At the DFT-r2SCAN level, NaEuTi2O6 (P1) shows a V/N of 12.1 A^3/atom.
At the DFT-r2SCAN level, LiRhTl$_2$ (Fm$\bar{3}$m) shows a V/N of 18.4 A^3/atom.
At the r²SCAN+U level, LiVBO$_4$ (Cmcm) shows a V/N of 8.3 A^3/atom.
At the r²SCAN+D4 level, Al2TaO5F (Pmn21) shows a V/N of 9.9 A^3/atom.